DFT results

crystal & system & method & remark & result \\
\hline
SiO₂-on-Si₃N₄ structure & Si atom (bonded to 2 O at 1.62 to 1.63 Å, 1 N at 1.73 Å and 1 Si at 2.38 Å; 1.4 Å from the defect's centre; 0.5 Å into the amorphous SiO2 from the interface) at an O vacancy (charge 0; 0.4 Å into the amorphous SiO2 from the interface) in a stack & HSE06 ΔSCF & atoms' shifts narrowly missed their lab check; one small model of the interface; the frozen core made Si's shifts 12% too large in test molecules & core-level Si 2p binding-energy shift (relative to the same atom without the defect) -0.52 eV \\
amorphous In-Ga-Zn-O (In:Ga:Zn = 2:3:1) & hydroxyl's H at interstitial H (charge -1; with two electrons trapped on metals) & LAK on r2SCAN geometries & such values missed their lab check, which had only other elements; a learned potential made the glass; some sites may ionize in a larger cell; some sites aren't minima in HSE06; some sites include a lasting rearrangement of the glass; most sites are probably less stable than at charge +1 & size of the quadrupole coupling C_Q of ²H (mean over the 4 sites where its O is bonded to 2 In and 1 Zn) 0.199 MHz; size of the quadrupole coupling C_Q of ²H (mean over the 3 sites where its O is bonded to 3 In) 0.238 MHz; size of the quadrupole coupling C_Q of ²H (mean over the 7 sites where its O is bonded to 1 In and 1 Ga) 0.176 MHz; size of the quadrupole coupling C_Q of ²H (mean over the 3 sites where its O is bonded to 1 In and 1 Zn) 0.257 MHz \\
(01-12)-oriented InF₃ surface & top In atom (originally bonded to 6 F) carrying 3 tfac (the surface has 3 F fewer; tfac = trifluoroacetylacetonate), 1.17 nm² cell & r2SCAN+rVV10 & a state may be metastable; crowded by its periodic images & Bader charge of the In atom 2.21 e; total Bader charge of the ligands -2.02 e; outward displacement of the In atom 0.93 Å; length of the In atom's shortest bond to the surface 2.09 Å; number of the In atom's remaining bonds to the surface 3 \\
dissociation of adsorbed CH₃CH(CH₃)OH into adsorbed CH₃CH(CH₂)OH and H on Ru(0001) with 1.3 preadsorbed ethylbenzene molecules per nm² & 1.59 nm² cell, PhEt: ethylbenzene & harmonic transition-state theory on RPBE//rev-vdW-DF2 & any barrier to entering the layer is left out; may be too fast, as any rise to the separated fragments isn't counted & log10 of the reaction probability per collision from the gas (300 °C, if the layer doesn't block it) -13.4 \\